{"formula": "near-interface oxygen vacancy in a-Al2O3/a-InGa3Zn2O8", "case": "5.1 Å into the amorphous Al2O3 from interface 2, total charge 0, reaction: the O vacancy + H2 → 2 H on its cations", "xc": "RPBE", "remark": "one path at one site in one model; the reactants have a lower arrangement; not checked against measurements", "energy change from the isolated neutral site and gaseous H2 to the initial state [eV]": 1.05}
{"formula": "regular Hf-O bonding site near the all-amorphous interface of HfO2 on In2O3", "case": "1.5 Å into the amorphous HfO2 from interface 2, total charge 0, reaction: among the atoms of Hf-O + H2, a step that breaks In-O, In-O, In-O, In-O, In-O, O-Hf and H-H and forms In-O, In-O, In-O, In-O, In-O, In-O, In-O, O-H and O-H", "xc": "r²SCAN+rVV10", "remark": "one path at one site in one model; an end point may not be fully relaxed; may include a change elsewhere in the stack; not checked against measurements", "energy change from the isolated neutral site and gaseous H2 to the initial state [eV]": 0.48}
{"formula": "near-interface oxygen vacancy in a-Al2O3/a-InGaZnO4", "case": "1.6 Å into the amorphous InGaZnO4 from interface 2, total charge 0, reaction: the O vacancy + H2 → 2 H on its cations", "xc": "RPBE", "remark": "one path at one site in one model; not checked against measurements", "energy change from the isolated neutral site and gaseous H2 to the initial state [eV]": 1.05, "ETS relative to neutral site + H2(g) [eV]": 2.30, "FS energy referenced to the separated reactants, neutral site and gas-phase H2 [eV]": 1.38}
{"formula": "an O vacancy near the interface of amorphous SiO2 on amorphous InGaZnO4 (model 2)", "case": "1.2 Å into the amorphous InGaZnO4 from interface 1, total charge 0, reaction: the O vacancy + H2 → 2 H on its cations", "xc": "RPBE", "remark": "one path at one site in one model; not checked against measurements", "energy change from the isolated neutral site and gaseous H2 to the initial state [eV]": 0.53, "ETS relative to neutral site + H2(g) [eV]": 1.55}
{"formula": "O vacancy near the interface of a-Al2O3 on In2O3(001) in the bixbyite (Ia-3) structure", "case": "1.1 Å into the amorphous Al2O3 from interface 2, total charge 0, reaction: the O vacancy + H2 → 2 H on its cations", "xc": "HISS", "remark": "one path at one site in one model; an end point may not be fully relaxed; may include a change elsewhere in the stack; not checked against measurements", "energy change from the isolated neutral site and gaseous H2 to the initial state [eV]": 0.63, "FS energy referenced to the separated reactants, neutral site and gas-phase H2 [eV]": -1.02}
{"formula": "near-interface oxygen vacancy in a-Al2O3/a-SiO2", "case": "0.9 Å into the amorphous SiO2 from interface 1, total charge 0, reaction: Si-Si + H2 → Si-H + H-Si", "xc": "HSE06", "remark": "one path at one site in one model; not checked against measurements", "energy change from the isolated neutral site and gaseous H2 to the initial state [eV]": 0.05, "ETS relative to neutral site + H2(g) [eV]": 2.74, "FS energy referenced to the separated reactants, neutral site and gas-phase H2 [eV]": 0.91}
{"formula": "regular In-O bonding site near the all-amorphous interface of HfO2 on In3GaZn2O8", "case": "2.3 Å into the amorphous In3GaZn2O8 from interface 1, total charge 0, reaction: In-O + H2 → In-H + H-O", "xc": "r²SCAN", "remark": "one path at one site in one model; the bonds that change differ from those named; not checked against measurements", "energy change from the isolated neutral site and gaseous H2 to the initial state [eV]": 0.43, "ETS relative to neutral site + H2(g) [eV]": 1.51, "FS energy referenced to the separated reactants, neutral site and gas-phase H2 [eV]": 1.12}
{"formula": "a regular As-As bond near the interface of Al2O3 on As-terminated GaAs(001)", "case": "1.0 Å into the GaAs from interface 1, the upper As-terminated (001) face of GaAs against Al2O3, total charge 0, reaction: As-As + H2 → As-H + H-As", "xc": "r²SCAN+rVV10", "remark": "one path at one site in one model; not checked against measurements", "energy change from the isolated neutral site and gaseous H2 to the initial state [eV]": -0.01, "ETS relative to neutral site + H2(g) [eV]": 1.38, "FS energy referenced to the separated reactants, neutral site and gas-phase H2 [eV]": 0.46}